Calculated properties

With HSE06 on r2SCAN geometries, we obtain for a Ga atom (with a share of the trapped electrons; neighbours O at 1.89, 1.91 and 1.94 Å; nearest metal Zn at 2.55 Å; 1.39 Å from the defect) at an O vacancy (charge 0; the missing O was bonded to 2 In, 1 Ga and 1 Zn; nearest metals Ga at 1.4 Å, Zn at 1.6 Å, In at 2.5 Å, In at 2.9 Å and Ga at 3.1 Å) in low-density amorphous structure of InGaZnO4 at 5.53 grams per cubic centimetre (remark: such values missed their lab check; a learned potential made the glass; the sign means little, as η is near 1) a ⁷¹Ga QCC (C_Q) of 16.4 MHz and an asymmetry parameter of the nuclear quadrupole interaction of 0.90.